Simulation summary

[DFT (PBE)] manganese nickel arsenide (Mn3Ni20As6) (#225): volume = 12.7 Å³ per atom
[r2SCAN meta-GGA] iridium niobium sulfide (IrNbS) (#31): hole mass (harmonic mean over directions) = 0.433 m_e
[PBE+D3(BJ)] vanadium(IV) oxide (#164): density = 4.220 g/cm³, mean distance to the nearest neighbour = 1.942 Å, lattice constant a = 2.879 Å, lattice constant c = 4.546 Å, mean distance from the O site to its 3 nearest neighbours = 1.942 Å; vs measured: VO2 (P21/c): density = 4.65 g/cm³
[PBE+D3(BJ)] ordered Zn0.5Hg0.5I2 (#115), -1.2% (001) biaxial strain: lowest optical phonon at the zone centre (negative if imaginary) = 12.71 cm⁻¹